Computed values

1,3-diisopropyltriazene adsorbed on α-cristobalite SiO2(101) with 4.9 single silanols per nm², molecularly adsorbed at 0.61 per nm² by r2SCAN+rVV10 -> closest H···N hydrogen-bonding contact, surface O-H as donor 1.67 Å, maximum adsorption-induced C–N bond length change 0.015 Å, largest-magnitude change in N-N bond length on adsorption (signed) 0.010 Å